Computed values

1. Ti2CN (Pmmn), Pb on the Ti site (next to 2 C and 4 N), Pb doping level: 12.5%: DFT (PBEsol) DOS near E_F (about ±0.4 eV) 0.355 states/eV per atom
2. TaMoS3Se (P3m1), P on the S site (site 3 of 3), substitution level 1/12: PBE+D3(BJ) DOS near E_F (about ±0.4 eV) 0.371 states/eV per atom